Computed values

PBE0-D3(BJ)//ωB97X-D3(BJ) gives an intermediate of the gas-phase ligand exchange Ti(CH3)Cl3 + AlH3 → TiHCl3 + AlH2(CH3) (singlet, with both the old and the new bonds) (remark: not checked against measurements) a H − H(separated reactants) at 298 K of -54.5 kJ/mol.

PBE0-D3(BJ)//ωB97X-D3(BJ) gives the encounter complex of Si2H6 and SiH2 preceding the gas-phase insertion that yields Si3H8 (singlet state) (remark: not checked against measurements) a H − H(separated reactants) at 298 K of -78.3 kJ/mol.

PW6B95-D3(BJ)//ωB97X-D3(BJ) predicts that the reactant complex of the gas-phase reaction MoOCl4 + Si(OOH)(OSiH3)3 → MoO(OOSi(OSiH3)3)Cl3 + HCl (singlet; second reactant: a molecular model of a hydroperoxide; surface modeled: silica) (remark: not checked against measurements) has a H − H(separated reactants) at 298 K of -58.5 kJ/mol.

r²SCAN-D4//ωB97X-D3(BJ) predicts that the reactant complex of the gas-phase reaction Al(CH3CH(CH3)O)(CH3)2 + Si(O)(OSiH3)2 → Al(OSi(OSiH3)2(OCH(CH3)2))(CH3)2 (singlet; second reactant: a molecular model of a silanone, which is an Si=O; surface modeled: silica) (remark: not checked against measurements) has a H − H(separated reactants) at 298 K of -236.0 kJ/mol.

PBE0-D3(BJ)//ωB97X-D3(BJ) predicts that the Ga(C2H5)3···OH pre-reaction complex for gas-phase abstraction leading to Ga(CH3CH)(C2H5)2 + H2O (S = 1/2) (remark: not checked against measurements) has a H − H(separated reactants) at 298 K of -190.6 kJ/mol.

r²SCAN-D4//ωB97X-D3(BJ) gives the product adduct in the gas-phase ligand-exchange reaction of Ti(CH3)Cl3 with Al(CH3)3 to give Ti(CH3)2Cl2 and Al(CH3)2Cl (singlet state) (remark: not checked against measurements) a H − H(separated reactants) at 298 K of -62.4 kJ/mol.

PBE0-D3(BJ)//ωB97X-D3(BJ) gives the reactant complex of the gas-phase ligand exchange CuCl + BH3 → CuH + BH2Cl (singlet) (remark: not checked against measurements) a H − H(separated reactants) at 298 K of -112.5 kJ/mol.

PW6B95-D3(BJ)//ωB97X-D3(BJ) gives the reactant complex of the gas-phase ligand exchange Ni(acac)2 + BH3 → NiH(acac) + BH2OC(CH3)(CHC(CH3)(O)) (triplet; acac: acetylacetonate) (remark: not checked against measurements; a ground state's spin is unsure) a H − H(separated reactants) at 298 K of -96.4 kJ/mol.